DFT results

1. Rb3AgF4 [Immm]: LDA conduction-band effective mass 0.61 mₑ
2. ordered HgSi0.5Ge0.5P2 [I-4]: WC conduction-band effective mass 0.06 mₑ
3. Ca2MgO3 [P-3m1]: PBEsol conduction-band effective mass 0.66 mₑ
4. CdSnGeZnS4 [Pm]: HSE06 conduction-band effective mass 0.53 mₑ
5. RbHgInBr6 [P312]: PBEsol conduction-band effective mass 0.42 mₑ
6. LiNbOsPb [F-43m]: PBEsol conduction-band effective mass 0.40 mₑ
7. AsSeI [P21/m]: rev-vdW-DF2 conduction-band effective mass 0.20 mₑ
8. Ag2HgSiOTe3 [Cm]: r²SCAN conduction-band effective mass 0.15 mₑ
9. ordered Al2Hf0.5Ti0.5O5 [Amm2]: LDA conduction-band effective mass 3.78 mₑ
10. KLaTi2O6 [C2/m]: r²SCAN+D3(BJ)-ATM (remark: doubtful) conduction-band effective mass 1.63 mₑ
11. K2CdBr3Cl [Cm]: r²SCAN conduction-band effective mass 0.39 mₑ
12. BaSrBiSbO6 [Cm]: r²SCAN+D4 conduction-band effective mass 0.39 mₑ
13. ScAsSe3 [P21/m]: PBEsol (remark: doubtful) conduction-band effective mass 0.56 mₑ
14. AgHfVO5 [C2/c]: HISS (remark: doubtful) conduction-band effective mass 1.14 mₑ
15. LiCu2SbS4 [I-4]: HSE12s conduction-band effective mass 0.28 mₑ
16. RbLi2InBr4Cl2 [P-1]: r²SCAN conduction-band effective mass 0.80 mₑ
17. LaTeF [P-6m2]: r²SCAN conduction-band effective mass 0.29 mₑ
18. Y3AgO6 [P2/m]: HSE06 conduction-band effective mass 0.98 mₑ
19. CsNa2BiBr6 [R3]: PBEsol+D3(BJ) conduction-band effective mass 1.05 mₑ
20. CdHgMg4S6 [P3m1]: MGGAC conduction-band effective mass 0.32 mₑ
21. LaNiBi [F-43m]: PBEsol conduction-band effective mass 0.46 mₑ
22. CaOF [C2/m]: r²SCAN conduction-band effective mass 1.33 mₑ
23. In2AlP2As [I-4m2]: PBEsol conduction-band effective mass 0.08 mₑ
24. Pb2InO3F [P4/nmm]: PBEsol conduction-band effective mass 0.51 mₑ